Computed values

compound; space group; system; method; remark; specific surface energy [J/m2]
(1 0 2) AuFHgTe surface; P21/m; -; DFT (r2SCAN); -; 0.33
(0 1 2) B2CoFe surface; P21/m; -; DFT (r2SCAN); -; 2.13
(1 1 2) La3Pd12Zr surface; P4/mmm; -; DFT (r2SCAN); -; 1.47
(0 1 0) Ag2HgSeSiTe3 surface; Cm; -; r2SCAN+rVV10; -; 0.44
(0 1 0) Mg3N4SnSr surface; Cm; -; DFT (r2SCAN); -; 1.63
(3 1 -1) C3Nb2Zr2 surface; C2/m; -; r2SCAN+rVV10; -; 2.30
(10-17) C2ThU surface; R-3m; -; DFT (r2SCAN); -; 1.46
(1 0 1) As2HgSn surface; I-42d; -; r2SCAN+rVV10; -; 0.52
Er2Rh12Ge7; P-6; (21-31) surface; DFT (r2SCAN); -; 1.76
(1 1 0) Ba2GeTe4 surface; Ama2; -; DFT (r2SCAN); -; 0.29
(1 0 0) Ni7Re surface; Fm-3m; -; DFT (r2SCAN); -; 2.61
(10-13) LiSn2Te3 surface; P-3m1; -; r2SCAN+rVV10; -; 0.38
(01-12) CuTe2Y surface; P3m1; -; r2SCAN+rVV10; -; 0.49
LuP3O9; Cc; (10-1) surface; DFT (r2SCAN); -; 1.11
(1 0 0) Cd2SiTe4 surface; I-42m; -; r2SCAN+rVV10; -; 0.39
(2 1 0) ordered AgGaTe0.5Se1.5 surface; C2; -; r2SCAN+rVV10; -; 0.48
Sb5Se; Cm; (31-1) surface; DFT (r2SCAN); perhaps lowered by a distortion; 0.22
(10-14) MgO3Sn surface; R3c; -; DFT (r2SCAN); may be polar; 1.98
(1 0 -1) As2S4Sr surface; P1; -; r2SCAN+rVV10; -; 0.33
(3 1 -1) Ga4O7Sr surface; C2/c; -; DFT (r2SCAN); -; 1.10
(10-12) hexagonal Al2BaO4 surface; P63; -; r2SCAN+rVV10; -; 1.66
PtIn6Ga2O8; Fm-3m; (331) surface; DFT (r2SCAN); -; 0.84
(1 0 3) ordered Mg0.5Cd0.25Zn0.25Se surface; I-42m; -; DFT (r2SCAN); -; 0.59
NaNb2O4(AsO4); P21/c; (001) surface; DFT (r2SCAN); -; 0.85
(1 0 1) CuInS4Sn surface; Imma; -; DFT (r2SCAN); -; 0.50
(1 1 4) B2Fe5Si surface; I4/mcm; -; DFT (r2SCAN); -; 2.48
(2-1-13) AlMo3Nb3Sn surface; R3; -; DFT (r2SCAN); -; 2.48
(2 1 0) Ga2Nb3 surface; P4/mbm; -; DFT (r2SCAN); -; 2.52
CaHgSi2P4; I-4; (101) surface; DFT (r2SCAN); perhaps lowered by a distortion; 0.65
(0 1 0) B3Ca4O10Y surface; Cm; -; r2SCAN+rVV10; -; 2.39
(0 1 0) CoTiZr surface; Pnma; spin-paired calculation; DFT (r2SCAN); -; 2.06
(0 0 1) CaGe3Se4 surface; Pm; -; DFT (r2SCAN); -; 0.29